Calculated properties

Compound, Space group, Method, Remark, Effective mass of electrons [m_e]
InO2Rb, #166, TASK, -, 0.36
ordered CdGe0.5Si0.5As0.5P1.5, #1, DFT (r2SCAN), doubtful, 0.24
AlCl4Zn, #2, HSE06+D3(BJ), -, 0.69
ordered In0.4Al0.6As0.4Sb0.6, #160, hybrid DFT (HSE06), doubtful: the gap is so narrow that the bands may be inverted, 0.06
GeNa2SeTe, #11, vdW-DF-cx, -, 0.26
BaBr2MgO2Pb, #8, r2SCAN+rVV10, -, 0.73
GaO3Y, #54, DFT (r2SCAN), -, 0.39
As4Cl4S3Se, #8, r2SCAN+D3(BJ), -, 0.52
ordered BeCdSe1.5S0.5, #8, DFT-PBEsol, -, 0.17
CsRbCaF4, I4mm, DFT (LDA), -, 0.51
ordered Sc0.375In0.375Al0.125Ga0.125N, #10, r2SCAN+D3(BJ), -, 0.28
MgGaBi, F-43m, HSEsol, -, 0.13
K2PtF4Cl2, I4/mmm, TPSS, -, 0.78
ordered In0.75Ga0.25P0.75Sb0.25, #25, mTASK, -, 0.09
F5InSn, #71, vdW-DF, -, 0.62
CaCdZn3Se5, Imm2, PBEsol+U, -, 0.13
ordered Zn2Sn0.5Si0.5O4, #82, DFT (r2SCAN), -, 0.29
ordered InAl0.5Ga0.5O3, #8, rVV10, -, 0.23
F3GaK, #2, PBEsol+D3(BJ), -, 0.95
As4Ga7P2Sb, #160, r2SCAN+rVV10, doubtful: the gap is so narrow that the bands may be inverted, 0.19
ordered Cd0.6Zn0.4Se0.4S0.4Te0.2, #44, optB88-vdW, doubtful: the gap is so narrow that the bands may be inverted, 0.07
Ag2MgS3SeSi, #8, DFT (LDA), -, 0.19
BaO8TiV2, #164, DFT-PBEsol, -, 1.03
CuNa2O2Rb, #139, DFT-PBEsol, -, 0.69
Cl6GeLi2Pb, #146, EV93, doubtful, 1.35
Rb2Pd3Se4, Fmmm, rMS-RPBEl, doubtful, 0.87
CsHTe, #11, SG4, doubtful, 0.69
GeMgO4Zn, #74, HLE16, -, 0.35
ordered NaBa0.5Sr0.5Bi, #115, N12, -, 0.11
Cu3LiSSe, #156, DFT-PBEsol, -, 0.21
LiAl3As2Se2, P-4m2, DFT-PBEsol, -, 0.36
F6HfSr, #166, DFT-PBEsol, -, 0.64